Formula  Space group  Functional  Result
triclinic C13H12AgN3O3  P-1, #2  r²SCAN+rVV10  elastic tensor component C45 -6.2 GPa; elastic tensor component C46 -2.5 GPa; elastic tensor component C56 2.1 GPa
Hf3Ni7  P-1  r2SCAN  elastic tensor component C11 275 GPa; elastic tensor component C12 139 GPa; elastic tensor component C13 156 GPa; elastic tensor component C22 284 GPa; elastic tensor component C23 148 GPa; elastic tensor component C33 259 GPa
triclinic PbCuAsO4  P-1, #2  r2SCAN  elastic tensor component C24 -2.3 GPa; elastic tensor component C25 1.1 GPa; elastic tensor component C26 -11.6 GPa; elastic tensor component C34 -16.6 GPa; elastic tensor component C35 22.9 GPa; elastic tensor component C36 -0.4 GPa
tetragonal ZnGa2GeN4  I-42m, #121  r2SCAN  elastic tensor component C11 278 GPa; elastic tensor component C12 146 GPa; elastic tensor component C13 152 GPa; elastic tensor component C33 275 GPa; elastic tensor component C44 156 GPa; elastic tensor component C66 151 GPa
tetragonal Mg3ZrAg2  P4/mmm, #123  r2SCAN  elastic tensor component C11 107 GPa; elastic tensor component C12 48.0 GPa; elastic tensor component C13 57.1 GPa; elastic tensor component C33 92.1 GPa; elastic tensor component C44 60.5 GPa; elastic tensor component C66 34.7 GPa
triclinic ZnVF6  P-1, #2  r²SCAN+U  elastic tensor component C11 52.4 GPa; elastic tensor component C12 -8.1 GPa; elastic tensor component C13 24.3 GPa; elastic tensor component C22 54.1 GPa; elastic tensor component C23 26.7 GPa; elastic tensor component C33 96.1 GPa
ZnBeTe2  P-4m2  r²SCAN+rVV10  elastic tensor component C11 105 GPa; elastic tensor component C12 22.0 GPa; elastic tensor component C13 41.8 GPa; elastic tensor component C33 87.7 GPa; elastic tensor component C44 41.2 GPa; elastic tensor component C66 22.0 GPa
BaV(PO4)2  C2/m  r²SCAN+U  elastic tensor component C46 -5.9 GPa
monoclinic C4H10ClNO3  P21, #4  r²SCAN+rVV10  elastic tensor component C44 4.0 GPa; elastic tensor component C55 2.1 GPa; elastic tensor component C66 7.9 GPa; elastic tensor component C15 1.9 GPa; elastic tensor component C25 1.0 GPa; elastic tensor component C35 2.5 GPa
tetragonal TiV2Al4  I4/mmm, #139  r2SCAN  elastic tensor component C11 239 GPa; elastic tensor component C12 111 GPa; elastic tensor component C13 65.8 GPa; elastic tensor component C33 269 GPa; elastic tensor component C44 99.3 GPa; elastic tensor component C66 137 GPa
Cu3Ga7  Im-3m  r2SCAN  elastic tensor component C11 119 GPa; elastic tensor component C12 70.2 GPa; elastic tensor component C44 28.4 GPa
orthorhombic Dy2Ir3Ge5  Ibam, #72  r2SCAN  elastic tensor component C11 235 GPa; elastic tensor component C12 126 GPa; elastic tensor component C13 120 GPa; elastic tensor component C22 261 GPa; elastic tensor component C23 111 GPa; elastic tensor component C33 199 GPa
V3Se2S2  C2/m  r2SCAN  elastic tensor component C11 131 GPa; elastic tensor component C12 38.9 GPa; elastic tensor component C13 45.0 GPa; elastic tensor component C22 134 GPa; elastic tensor component C23 47.7 GPa; elastic tensor component C33 156 GPa
orthorhombic LaAuZn  Pnma, #62  r2SCAN  elastic tensor component C11 67.0 GPa; elastic tensor component C12 49.0 GPa; elastic tensor component C13 45.9 GPa; elastic tensor component C22 135 GPa; elastic tensor component C23 70.9 GPa; elastic tensor component C33 110 GPa
Sr6MgW4O18  P1  r²SCAN+U  elastic tensor component C44 40.7 GPa; elastic tensor component C55 48.2 GPa; elastic tensor component C66 39.2 GPa; elastic tensor component C14 -8.2 GPa; elastic tensor component C15 -5.9 GPa; elastic tensor component C16 17.2 GPa
tetragonal La4AsS3  I4/mmm, #139  r²SCAN+rVV10  elastic tensor component C11 201 GPa; elastic tensor component C12 23.8 GPa; elastic tensor component C13 24.2 GPa; elastic tensor component C33 203 GPa; elastic tensor component C44 27.7 GPa; elastic tensor component C66 27.8 GPa